Computed values

Al(CH3)3I* dissociation into Al(CH3)3* and I* on Al-terminated Al3Ta(110) with 8.6 preadsorbed C atoms per nm², A = 1.4 nm² by harmonic transition-state theory on RPBE//rev-vdW-DF2 (remark: the surface itself rearranges; the layer rearranges into a lower form than its reference; an adsorbate has partly split; the layer has a lower arrangement that the search missed; counts from the reactant's rearranged layer; may include a further rebuilding of the surface; the saddle is mainly another motion than the bond's breaking) -> log₁₀ of the forward rate constant k_f (s⁻¹) at 200 °C 11.1, log₁₀ of the forward rate constant k_f (s⁻¹) at 300 °C 11.4, log₁₀ of the forward rate constant k_f (s⁻¹) at 400 °C 11.6
CH3CH2I(ad) → CH2CH2I(ad) + H(ad) on Mo(110) with toluene precoverage 1.1 nm⁻², A = 1.75 nm² by harmonic transition-state theory on r²SCAN+rVV10//rev-vdW-DF2 (remark: the same calculation in rev-vdW-DF2 missed its lab check on clean surfaces' barriers; the path may rise further; only an estimate, as no saddle converged; further bonds break past the saddle) -> log₁₀ of the forward rate constant k_f (s⁻¹) at 200 °C 11.5, log₁₀ of the forward rate constant k_f (s⁻¹) at 300 °C 11.6, log₁₀ of the forward rate constant k_f (s⁻¹) at 400 °C 11.7